rev-vdW-DF2 on r2SCAN+rVV10 geometries predicts that the reaction Al-N + H2S → Al-SH + H-N of one molecule with one Al-N bond in AlN with an amorphous structure (single representative site, r(Al–N) = 1.97 Å, 4 N on the attacked Al, 4 Al on the leaving N, angles to the bond 89°/107°/112°) (remark: the same calculation in r2SCAN+rVV10 missed its lab check on reaction energies; a learned potential made the glass; other bonds change too; the search is unsure in glasses with a metal; the molecule falls apart with no barrier) has a net reaction energy E$_{rxn}$ (reference: molecule in vacuum and empty glass matrix, negative values favorable) of 4.38 eV.
rev-vdW-DF2 predicts that the reaction Ti(N(CH3)2)Cl* → Ti(N(CH3)2)* + Cl* on Si/Ti-terminated C54-TiSi2(131) (axes a < b < c) (remark: this method puts whole depositions too far uphill) has a ΔE$_{rxn}$ (species adsorbed separately) of 1.04 eV.
r2SCAN+rVV10 gives the reaction Si-O + HCl → Si-Cl + H-O of one molecule with one Si-O bond in Zn$_2$SiO$_4$ with an amorphous structure (local environment of one typical 1.65 Å bond: 4 O around the attacked Si, 1 Si and 2 Zn around the leaving O, whose remaining bonds make 117° and 134° with that bond) (remark: this method missed its lab check on reaction energies; a learned potential made the glass; other bonds change too; the search is unsure in glasses with a metal; the molecule splits at another bond first; the attacked bond doesn't fully break) a net reaction energy E$_{rxn}$ (reference: molecule in vacuum and empty glass matrix, negative values favorable) of 2.23 eV.
RPBE//rev-vdW-DF2 gives MoCl$_5$* + H* -> MoCl$_4$* + HCl* on Mo/Si-terminated tetragonal MoSi$_2$ (110) (remark: this method puts whole depositions too far uphill) a ΔE$_{rxn}$ (species adsorbed separately) of 0.58 eV.
optB88-vdW//rev-vdW-DF2 gives the reaction SiH2Cl* → SiH2* + Cl* on Sc/Si-terminated ScSi(010) (axes c < a < b) (remark: not checked against measurements) a ΔE$_{rxn}$ (species adsorbed separately) of -1.08 eV.
rev-vdW-DF2 gives the reaction Ta(NH3)(Cp)* → Ta(NH3)* + (Cp)* on N-terminated ε-TaN(10-11) (remark: this method puts whole depositions too far uphill) a ΔE$_{rxn}$ (species adsorbed separately) of 0.75 eV.
RPBE//rev-vdW-DF2 predicts that the reaction AlH(N(CH3)3)* → AlH* + N(CH3)3* on Al/Cu-terminated θ-CuAl2(101) (remark: this method puts whole depositions too far uphill) has a ΔE$_{rxn}$ (species adsorbed separately) of 0.27 eV.
r2SCAN+rVV10 gives the reaction Si2Cl6 → SiCl3* + SiCl3* (dissociative adsorption; SiCl3 = trichlorosilyl) on bare Cu2O(111) (1.24 nm² supercell) (remark: not checked against measurements; other bonds change too) a product energy relative to the isolated reactants of -3.17 eV.
r2SCAN+rVV10//rev-vdW-DF2 predicts that the reaction HfNF3* → HfF3* + N* on Hf/N-terminated HfN(100) (remark: this method puts whole depositions too far uphill) has a ΔE$_{rxn}$ (species adsorbed separately) of 2.71 eV.
optB88-vdW//rev-vdW-DF2 gives the dissociation of adsorbed BH$_3$ into adsorbed BH$_2$ and H on (CH$_3$)$_3$CN-precovered Mo(321) (3.0 (CH$_3$)$_3$CN per nm²) (surface cell area 1.67 nm²) (remark: not checked against measurements; the layer rearranges into a lower form than its reference; the layer has a lower arrangement that the search missed; the search may have missed a lower arrangement of the layer) a ΔE$_{rxn}$ (species adsorbed separately) of -0.71 eV.
rev-vdW-DF2 gives the reaction CH2CHCC* → CHCHCC* + H* on Al/Ru-terminated RuAl(110) (remark: not checked against measurements) a ΔE$_{rxn}$ (species adsorbed separately) of -0.31 eV.
rev-vdW-DF2 predicts that the reaction SiIOC(CH3)(CHC(CH3)(O))* → SiOC(CH3)(CHC(CH3)(O))* + I* on Co/Si-terminated CoSi2(110) (remark: not checked against measurements) has a ΔE$_{rxn}$ (species adsorbed separately) of 0.10 eV.
rev-vdW-DF2//r2SCAN+rVV10 gives the etch step (*F)(*O)2(*OH)GaF2 → the surface without it + GaF3(g) (GaF3 leaving; once the site has reacted with 3 HF) on pristine β-Ga$_2$O$_3$(010) (1.37 nm² surface cell) (remark: not checked against measurements; it's only for a move to another site; the surface is metastable, as it has a lower form) a reaction energy to the adsorbed final state, before desorption of 0.66 eV.
HSE06-D3(BJ)//r2SCAN+rVV10 predicts that the reaction H* + H* → H2(g) (recombinative desorption) at two top atoms that face each other across a trough (In-H and N-H) on InN (10$\bar{1}$0) surface, otherwise clean (1.61 nm² surface cell) (remark: not checked against measurements) has an energy change of reaction, final state = separated products of 1.73 eV, a surface reaction energy excluding product desorption of 1.56 eV and a desorption energy of the gas-phase product of 0.17 eV.
RPBE//rev-vdW-DF2 gives the reaction H$_2$* + Br* → HBr* + H* on Si-terminated HfSi(210) (axes b < c < a) (remark: not checked against measurements) a ΔE$_{rxn}$ (species adsorbed separately) of 1.42 eV.
r2SCAN+rVV10//rev-vdW-DF2 predicts that SiH$_3$Cl* → SiH$_2$Cl* + H* on Si-terminated PtSi(011) (b < a < c) with 17.7 Pt nm⁻² preadsorbed (surface cell area 1.58 nm²) (remark: not checked against measurements; an adsorbed state may be short-lived; it may split as it lands) has a ΔE$_{rxn}$ (species adsorbed separately) of -1.37 eV.
RPBE//rev-vdW-DF2 gives the reaction SiH2I2* → SiH2I* + I* on Si-terminated MnP-type RhSi(011) (axes b < a < c) precovered with 4.4 PF3 per nm² (surface cell area 1.58 nm²) (remark: not checked against measurements) a ΔE$_{rxn}$ (species adsorbed separately) of 0.93 eV.
r2SCAN+rVV10//rev-vdW-DF2 gives the elementary step Si(CH$_3$)$_2$(N(C(CH$_3$)(NCH$_3$))(CH$_3$))(ads) → Me-amd(ads) + Si(CH$_3$)$_2$(ads) on the Co(0001) surface (Me-amd: N,N'-dimethylacetamidinate) (remark: not checked against measurements) a ΔE$_{rxn}$ (species adsorbed separately) of 0.04 eV.
r2SCAN+rVV10//rev-vdW-DF2 predicts that the reaction SiH2I2* → SiH2I* + I* on Si-terminated Mo3Si(110) precovered with 3.0 CO per nm² (1.35 nm² cell) (remark: not checked against measurements; it may split as it lands; an adsorbed state may be short-lived) has a ΔE$_{rxn}$ (species adsorbed separately) of -0.39 eV.
RPBE//rev-vdW-DF2 gives the elementary step SiBrI* → SiBr* + I* on the Si-terminated ZrSi$_2$(021) surface, axes c < a < b (remark: not checked against measurements) a ΔE$_{rxn}$ (species adsorbed separately) of -1.00 eV.
optB88-vdW//rev-vdW-DF2 predicts that the reaction NH$_3$* + F* → NH$_2$* + HF* on the Pt(111) surface (remark: not checked against measurements) has a ΔE$_{rxn}$ (species adsorbed separately) of 0.12 eV.
r2SCAN+rVV10//rev-vdW-DF2 gives the reaction CH2CHCH* → CHCHCH* + H* on Rh(100) (remark: not checked against measurements) a ΔE$_{rxn}$ (species adsorbed separately) of -0.28 eV.
r2SCAN on r2SCAN+rVV10 geometries gives the reaction Zr-O + H2S → Zr-SH + H-O of one molecule with one Zr-O bond in ZrO$_2$ with an amorphous structure (single 2.01 Å bond picked for low TS energy, attacked Zr 6-fold coordinated by O, leaving O 3-fold coordinated by Zr with its other bonds at 99° and 151° to this one) (remark: the same calculation in r2SCAN+rVV10 missed its lab check on reaction energies; a learned potential made the glass; other bonds change too; the search is unsure in glasses with a metal; the attacked bond doesn't fully break) a net reaction energy E$_{rxn}$ (reference: molecule in vacuum and empty glass matrix, negative values favorable) of 0.81 eV.
r2SCAN+rVV10//rev-vdW-DF2 gives the reaction Ti(C6H6)2(NH3)* → Ti(C6H6)(NH3)* + C6H6* on N/Ti-terminated TiN(100) (remark: this method puts whole depositions too far uphill) a ΔE$_{rxn}$ (species adsorbed separately) of -0.81 eV.